Computed values

Calculations on the etch step H(g) → H (on the site's neighbour Ge), with the surface's Ge-Ge parted (the first reaction of H• near the Ge-Ge back bond of (*Ge)(*Si)(*SiF)GeF) on Si0.5Ge0.5(100)-(2×1), with one F on each dimer atom (near the site: one Ge that starts bonded to Si at 2.37, Ge at 2.43, Ge at 2.45 and Ge at 2.45 Å, 1.22 nm² cell) with r2SCAN+rVV10 (remark: one random arrangement of the alloy) yield an outward dipole moment of the cell with the products adsorbed, relative to the unreacted surface of -0.03 e Å.
With r2SCAN+rVV10, we obtain for the reaction Si-H* + Ti(OMe)4 → Si-Ti(OMe)3* + MeOH (ligand exchange on a hydrogen-ended surface) on Si(100)-2×1 fully terminated by H–Si–Si–H dimers (slab area 1.18 nm² per cell) a Δμ⊥ per cell (TS minus unreacted surface, positive toward vacuum) of 0.77 e Å, a net charge on the reacting Si atom from Hirshfeld population analysis of the transition state of -0.08 e, a net charge on the reacting H atom from Hirshfeld population analysis of the transition state of 0.04 e, a net charge on the reacting Ti atom from Hirshfeld population analysis of the transition state of 0.96 e, a net charge on the reacting O atom from Hirshfeld population analysis of the transition state of -0.21 e and a shift in the cell's dipole toward the vacuum after the step and purge of any gaseous product, referenced to the pre-step surface of 0.47 e Å.
With r2SCAN+rVV10, we obtain for the etch step (*N)2(*NH)Si(SH) + HF(g) → (*N)2SiF(SH) + *NH2 (HF breaking the Si-N back bond (to *NH)) on β-Si3N4(0001) with NH2 and NH coverages of 6.0 and 6.0 nm⁻² (supercell cross-section 1.50 nm²) (remark: the path runs on past a lower adduct) an outward dipole moment of the cell with the products adsorbed, relative to the unreacted surface of -0.24 e Å.
Calculations on the etch step *AlF + HF(g) → *AlF-F + H (on 1 N) (HF splitting its H-F bond) on AlN(0001) with F:Al(top) = 3:4 (at a site with one Al that starts bonded to F at 1.67, N at 1.91, N at 1.93 and N at 1.93 Å, 1.00 nm² cell) with r2SCAN+rVV10 (remark: the polar slab has an unscreened field; the saddle covers only a later part of the step) yield a Δμ⊥ per cell (initial surface → TS, outward positive) of 0.23 e Å.